Calculated properties

Crystal, System, Functional, Remark, δM along the M–O chain axis at s = 0.09 Å [angstrom], δM along the M–O chain axis at s = 0.15 Å [angstrom], δM along the M–O chain axis at s = 0.24 Å [angstrom], δM along the M–O chain axis at s = 0.3 Å [angstrom], δM along the M–O chain axis at s = 0.37 Å [angstrom]
an NbOI2-type monolayer of NbOBr2, "at -1% biaxial strain, uniform polarization reversal at fixed lattice, s is the path length over all atoms", r2SCAN+rVV10, not checked against measurements, 0.02, -0.02, -0.07, -0.04, 0.00